* CsGaH<sub>4</sub> (F-43m, no. 216): AFQMC on cohesion (with the RPA's size correction) cohesive energy by AFQMC 2.46 eV per atom, share of the cohesive energy that comes from correlation 28 %
* gallium nitride: AFQMC on cohesion (with the RPA's size correction) cohesive energy by AFQMC 4.61 eV per atom, share of the cohesive energy that comes from correlation 46 % [measured: cohesive energy = 4.48 eV per atom (wurtzite)]
* antifluorite dimagnesium carbide: AFQMC on cohesion (with the RPA's size correction) cohesive energy by AFQMC 3.40 eV per atom, share of the cohesive energy that comes from correlation 40 %
* B<sub>3</sub>PO<sub>3</sub> (Amm2, no. 38): AFQMC on cohesion (with the RPA's size correction) cohesive energy by AFQMC 5.98 eV per atom, share of the cohesive energy that comes from correlation 29 %
* RbLiSe (P4/nmm, no. 129): AFQMC on cohesion (with the RPA's size correction) cohesive energy by AFQMC 3.09 eV per atom, share of the cohesive energy that comes from correlation 34 %
* CuAu-ordered CuGaS2 (P-4m2): AFQMC on cohesion (with the RPA's size correction) cohesive energy by AFQMC 3.88 eV per atom, share of the cohesive energy that comes from correlation 45 %
* NaBeBO3 (P-1): AFQMC on cohesion (with the RPA's size correction) cohesive energy by AFQMC 5.80 eV per atom, share of the cohesive energy that comes from correlation 26 %
* CsRb<sub>2</sub>I<sub>2</sub>Br (I4/mmm, no. 139): AFQMC on cohesion (with the RPA's size correction) cohesive energy by AFQMC 2.93 eV per atom, share of the cohesive energy that comes from correlation 27 %
* antifluorite potassium oxide: AFQMC on cohesion (with the RPA's size correction) cohesive energy by AFQMC 2.66 eV per atom, share of the cohesive energy that comes from correlation 57 % [measured: cohesive energy = 189.2 kcal/mol (atomization energy per formula unit)]
* GaAlO3 (R-3): AFQMC on cohesion (with the RPA's size correction) cohesive energy by AFQMC 5.69 eV per atom, share of the cohesive energy that comes from correlation 34 %
* CsCl-type thallium bromide (Pm-3m, no. 221): AFQMC on cohesion (with the RPA's size correction) cohesive energy by AFQMC 2.84 eV per atom, share of the cohesive energy that comes from correlation 44 % [measured: cohesive energy = 2.418 eV per atom (CsCl type)]
* wurtzite AlN (P63mc): AFQMC on cohesion (with the RPA's size correction) cohesive energy by AFQMC 5.85 eV per atom, share of the cohesive energy that comes from correlation 34 % [measured: cohesive energy = 5.76 eV per atom (heats of formation)]
* CuBr-IV (P4/nmm): AFQMC on cohesion (with the RPA's size correction) cohesive energy by AFQMC 2.94 eV per atom, share of the cohesive energy that comes from correlation 48 % [measured: CuBr (F-43m): cohesive energy = 134.8 kcal/mol (298 K)]
* AlCaLiAs2 (P3m1, trigonal): AFQMC on cohesion (with the RPA's size correction) cohesive energy by AFQMC 3.56 eV per atom, share of the cohesive energy that comes from correlation 41 %
* barium tellurite (P2<sub>1</sub>/m, no. 11): AFQMC on cohesion (with the RPA's size correction) cohesive energy by AFQMC 4.61 eV per atom, share of the cohesive energy that comes from correlation 48 %
* matlockite-type lead fluorobromide: AFQMC on cohesion (with the RPA's size correction) cohesive energy by AFQMC 3.70 eV per atom, share of the cohesive energy that comes from correlation 42 %